Formula & Space group & experiment & Method & K0 [GPa] \\
\hline
LiAsBr4 & C2/m & - & MACE-MPA-0+D3(BJ) (machine-learned potential) & 16 \\
L12 Fe3Ni & Pm-3m & - & PET-OMat-S (machine-learned potential) & 107 \\
LaScAl2O6 & Fm-3m & - & PBEsol & 212 \\
Y2InGaS6 & P-6m2 & - & MACE-MPA-0 (machine-learned potential) & 67 \\
FePtPdNi & Pmmm & - & EAM (force field) & 194 \\
Au4InGe & R3 & - & PET-OMAD-S (machine-learned potential) & 118 \\
Ti4PtZn & C2/m & - & SevenNet-0 (machine-learned potential) & 133 \\
1T-HfS2 & P-3m1 & bulk modulus = 31.9 GPa & PBE+D3(BJ) & 40 \\
PtRuGeSi & Pm & - & PET-OMat-S (machine-learned potential) & 176 \\
t-HfO2 & - & HfO2 (PbCl2 type, Pnma): bulk modulus = 340 GPa & SevenNet-l3i5+D3(BJ) (machine-learned potential) & 184 \\
ZrHg3 & Pm-3m & - & PBEsol & 103 \\
Y6InAlN8 & C2/m & - & PBEsol & 176 \\